First-principles data

Within r2SCAN+rVV10, a surface Ru atom (bonded to H and 9 Ru, and to Se of the adsorbate; 0.1 Å above the adsorbate-free surface's top heavy atom; one of 2 alike) beside reacted H2Se (split into Se (on Ru) and 2 × H (on Ru)) on pristine Ru(0001) (coverage 0.99 per nm²) (remark: other products may be lower) is found to have a d(Ru–H) of 1.83 angstrom, a shortest Ru–Ru bond length of 2.62 angstrom, a largest bonded Ru–Ru distance of 2.77 angstrom and a surface–adsorbate Ru–Se bond length of 2.45 angstrom.

Within r2SCAN+rVV10, a surface Ru atom (bonded to H, 6 Al and 4 Ru, and to C and Pt of the adsorbate; 0.2 Å above the adsorbate-free surface's top heavy atom) beside reacted Pt(MeCp)Me3 (split into C8H12Pt (on Al and Ru), CH3 (on Al and Ru) and H (on Ru)) on bare RuAl(110) (coverage 1.00 per nm²) (remark: other products may be lower) is found to have a d(Ru–H) of 1.79 angstrom, a min. Ru-Al bond distance of 2.59 angstrom, a d$_{max}$(Ru–Al) of 2.77 angstrom, a shortest Ru–Ru bond length of 3.03 angstrom, a largest bonded Ru–Ru distance of 3.16 angstrom and a surface–adsorbate Ru–C bond length of 2.09 angstrom.